- two-atom system of uncharged Ca and Ti in free space, energies in the center-of-mass system, collision at zero impact parameter, lowest state found: scalar-relativistic MP2 (remark: not checked against measurements) classical turning point at 10 eV 1.520 Å, classical turning point at 30 eV 1.239 Å, classical turning point at 100 eV 0.943 Å, classical turning point at 300 eV 0.711 Å, classical turning point at 1000 eV 0.4827 Å, classical turning point at 3000 eV 0.3207 Å
- amorphous SiO₂ surface with an OH density of 4.1 nm⁻², dichlorobis(cyclopentadienyl)hafnium adsorbed, surface cell area 1.45 nm², p = 10 Pa: transition-state theory on optB88-vdW//r²SCAN+rVV10 (remark: not checked against measurements; one patch of a glass that a learned potential made; the reference surface relaxed to a lower form; the slab has a lower form) log10 of the equilibrium site occupancy (fraction of sites) by the intact molecule at 250 °C, neglecting reactions -0.4